Calculations on Au substituting for Pd (next to 8 Pd, 2 W and 2 Zn) in ZnPd6W (#123) (substitution level 1/24) with HSE12s yield a mean density of states in a window of roughly ±0.4 eV centred on EF of 0.344 states/eV per atom.